Calculated properties

[PBE0-D3(BJ)//ωB97X-D3(BJ)] gas-phase ion-pair formation e⁻ + BH(OMe)2 → B(OMe)2⁺ + H⁻ + e⁻ (remark: not checked against measurements): 0 K thermochemical limit for the reaction = 9.89 eV
[B2GP-PLYP-D3(BJ)//ωB97X-D3(BJ)] gas-phase dissociative electron attachment e⁻ + GeCl2(NEt2) → GeCl(NEt2)⁻ + Cl (remark: not checked against measurements): 0 K thermochemical limit for the reaction = 1.47 eV
[CCSD(T)//ωB97X-D3(BJ)] reaction GaCl2(OH2)(g) + e⁻ → GaCl2(g) + H2O⁺(g) + 2e⁻ (remark: not checked against measurements): 0 K thermochemical limit for the reaction = 13.12 eV
[PBE0-D3(BJ)//ωB97X-D3(BJ)] gas-phase dissociative ionization e⁻ + Ir(allyl)2 → Ir(allyl)⁺ + allyl + 2 e⁻ (remark: not checked against measurements): 0 K thermochemical limit for the reaction = 10.57 eV
[r²SCAN-D4//ωB97X-D3(BJ)] gas-phase ion-pair formation e⁻ + GeMe2(CF3) → GeMe2⁺ + CF3⁻ + e⁻ (remark: not checked against measurements): 0 K thermochemical limit for the reaction = 8.36 eV
[CCSD(T)//ωB97X-D3(BJ)] gas-phase dissociative electron attachment e⁻ + InH(OiPr) → In(OiPr)⁻ + H (remark: not checked against measurements): 0 K thermochemical limit for the reaction = 0.62 eV
[r²SCAN-D4//ωB97X-D3(BJ)] the gas-phase dissociative electron attachment e⁻ + GaHEt → GaH + C2H5⁻ (remark: not checked against measurements): 0 K thermochemical limit for the reaction = 1.73 eV
[B2GP-PLYP-D3(BJ)//ωB97X-D3(BJ)] the gas-phase dissociative ionization e⁻ + EtNH2 → NH2CH2CH2 + H⁺ + 2 e⁻, parent molecule: ethylamine (remark: this method's mean absolute error is over its lab check's limit): 0 K thermochemical limit for the reaction = 17.79 eV
[PBE0-D3(BJ)//ωB97X-D3(BJ)] the gas-phase dissociative ionization e⁻ + RuOI2 → RuOI⁺ + I + 2 e⁻ (remark: not checked against measurements; a ground state's spin is unsure): 0 K thermochemical limit for the reaction = 11.37 eV
[r²SCAN-D4//ωB97X-D3(BJ)] gas-phase ion-pair dissociation e⁻ + SiO(OH) → Si(OH)⁺ + O⁻ + e⁻ (remark: not checked against measurements): 0 K thermochemical limit for the reaction = 11.23 eV
[r²SCAN-D4//ωB97X-D3(BJ)] gas-phase electron-impact dissociative ionization W(O)H + e⁻ → O⁺ + WH + 2e⁻ (remark: not checked against measurements): 0 K thermochemical limit for the reaction = 20.91 eV
[B2GP-PLYP-D3(BJ)//ωB97X-D3(BJ)] dissociative electron ionisation of isolated Ta(CF3)F4 to Ta(CF3)F3⁺ + F + 2e⁻ (cation rearranged) (remark: not checked against measurements): 0 K thermochemical limit for the reaction = 12.58 eV
[r²SCAN-D4//ωB97X-D3(BJ)] gas-phase ion-pair formation e⁻ + W(CO)5(NCMe) → W(CO)4(NCMe)⁻ + CO⁺ + e⁻, NCMe: acetonitrile (remark: not checked against measurements): 0 K thermochemical limit for the reaction = 14.29 eV
[r²SCAN-D4//ωB97X-D3(BJ)] dissociative electron capture by gaseous HfCl3(OSiH3) to give HfCl2(OSiH3) + Cl⁻ (remark: not checked against measurements): 0 K thermochemical limit for the reaction = 1.71 eV
[ωB97M-V//ωB97X-D3(BJ)] the gas-phase dissociative ionization e⁻ + ZnCl(StBu) → ZnCl + StBu⁺ (rearranged) + 2 e⁻ (remark: not checked against measurements): 0 K thermochemical limit for the reaction = 9.71 eV
[B2GP-PLYP-D3(BJ)//ωB97X-D3(BJ)] electron-impact ion-pair formation from gas-phase B(PH3) giving PH3⁺ + B⁻ (remark: not checked against measurements; a ground state's spin is unsure): 0 K thermochemical limit for the reaction = 9.86 eV
[ωB97M-V//ωB97X-D3(BJ)] dissociative electron capture by gaseous SiHCl2I to give SiCl2I + H⁻ (remark: not checked against measurements): 0 K thermochemical limit for the reaction = 3.02 eV
[B2GP-PLYP-D3(BJ)//ωB97X-D3(BJ)] gas-phase dissociative electron attachment e⁻ + CuCp(OH) → CuCp⁻ + OH (remark: not checked against measurements; the double hybrid and the other functionals disagree; a structure keeps a stray imaginary mode): 0 K thermochemical limit for the reaction = 1.37 eV
[CCSD(T)//ωB97X-D3(BJ)] dissociative electron capture by gaseous PHF to give PF + H⁻ (remark: not checked against measurements): 0 K thermochemical limit for the reaction = 2.33 eV
[PBE0-D3(BJ)//ωB97X-D3(BJ)] gas-phase DI process e⁻ + GaH2(PH3) → 2e⁻ + GaH2⁺ + PH3 (remark: not checked against measurements): 0 K thermochemical limit for the reaction = 7.60 eV
[CCSD(T)//ωB97X-D3(BJ)] the gas-phase dissociative ionization e⁻ + SiF2(NCO) → SiF(NCO) + F⁺ + 2 e⁻ (remark: not checked against measurements): 0 K thermochemical limit for the reaction = 21.97 eV
[r²SCAN-D4//ωB97X-D3(BJ)] gas-phase electron-impact dissociative ionization e + SiOClBr → SiOCl⁺ + Br + 2e (remark: not checked against measurements): 0 K thermochemical limit for the reaction = 12.99 eV
[CCSD(T)//ωB97X-D3(BJ)] gas-phase dissociative ionization e⁻ + ZnMe(NMe2) → Zn(NMe2)⁺ + CH3 + 2 e⁻ (remark: not checked against measurements): 0 K thermochemical limit for the reaction = 10.71 eV
[ωB97M-V//ωB97X-D3(BJ)] gas-phase electron-impact dissociative ionization e + WO2F2 → WO2F⁺ + F + 2e (remark: not checked against measurements): 0 K thermochemical limit for the reaction = 15.89 eV